Simulation summary

Compound; System; Theory; Remark; 0 K bond dissociation energy [eV]
reaction TeO3(g) → TeO2(g) + O(g); -; r²SCAN-D4//ωB97X-D3(BJ); not checked against measurements; 1.99
gas-phase dissociation TiMeF2 → TiMeF + F; -; PBE0-D3(BJ)//ωB97X-D3(BJ); not checked against measurements; 6.31
gas-phase dissociation MeNO2 → NO2 + CH3; parent molecule: nitromethane; r²SCAN-D4//ωB97X-D3(BJ); not checked against measurements; 2.24
reaction MoCl2Br(g) → MoClBr(g) + Cl(g); -; PBE0-D3(BJ)//ωB97X-D3(BJ); not checked against measurements; 3.93
the gas-phase dissociation InCl3(AsH3) → InCl2(AsH3) + Cl; -; PBE0-D3(BJ)//ωB97X-D3(BJ); not checked against measurements; 3.82
gas-phase dissociation SiF3(NEt2) → SiF3 + NEt2; -; B2GP-PLYP-D3(BJ)//ωB97X-D3(BJ); not checked against measurements; 4.50
reaction SbH2(NCO)(g) → SbH(NCO)(g) + H(g); -; ωB97M-V//ωB97X-D3(BJ); not checked against measurements; 2.68
removal of CO from gaseous Cu(CO)3 to leave Cu(CO)2; -; PBE0-D3(BJ)//ωB97X-D3(BJ); not checked against measurements; 0.98
removal of OH from gaseous AsH(OH) to leave AsH; -; B2GP-PLYP-D3(BJ)//ωB97X-D3(BJ); not checked against measurements; 3.25
gas-phase dissociation W(NtBu)(NMe2)2 → W(NtBu)(NMe2) + NMe2; -; r²SCAN-D4//ωB97X-D3(BJ); "not checked against measurements; a ground state's spin is unsure"; 3.83
removal of OH from gaseous GaH(OH)2 to leave GaH(OH); -; CCSD(T)//ωB97X-D3(BJ); not checked against measurements; 4.57
the gas-phase dissociation GeHF2 → GeF2 + H; -; PBE0-D3(BJ)//ωB97X-D3(BJ); not checked against measurements; 1.03